DFT results

| Crystal | Symmetry | Method | Remark | Bulk modulus [GPa] |
|---|---|---|---|---|
| monoclinic Au10VNb | C2/m, monoclinic | MACE-MPA-0 (machine-learned potential) | not the ground state | 135 |
| monoclinic GaIn3Te3Se | Cm, monoclinic | PET-OMat-S (machine-learned potential) | - | 18 |
| hexagonal ordered Hf0.75Zr0.25N | P63/mmc, hexagonal | SevenNet-0 (machine-learned potential) | - | 271 |
| tetragonal BiSc2La2Sb | I4mm, tetragonal | SevenNet-0 (machine-learned potential) | - | 57 |
| tetragonal AgMgCa4 | P4/mmm, tetragonal | HSE | - | 23 |
| hexagonal Au6Ba2Ge3 | P-62m, hexagonal | PET-OMAD-S (machine-learned potential) | - | 77 |
| rhombohedral CsClF6 | R-3m, rhombohedral | GGA-PBEsol | - | 11 |
| tetragonal Pd4ScCa2Ge3 | P-4m2, tetragonal | HSE | - | 92 |